First-principles data

F-43m GaAs containing 6.9×10²⁰ cm⁻³ of Ti_Ga defects (3.12% of Ga sites), periodically repeated neutral impurity with -42m point symmetry, at the pure host's r2SCAN lattice constants, SOC not included by DFT (r2SCAN) (remark: not checked against measurements; another form is close in energy, and other methods may prefer it) => mean energy of the minority-spin Ti d level in the conduction band (above the valence band edge) 1.91 eV, bottom of the minority-spin Ti d level in the conduction band (above the valence band edge) 1.40 eV, top of the minority-spin Ti d level in the conduction band (above the valence band edge) 2.83 eV, filling of the minority-spin Ti d level in the conduction band 0.0 %, share on Ti of the minority-spin Ti d level in the conduction band 53 %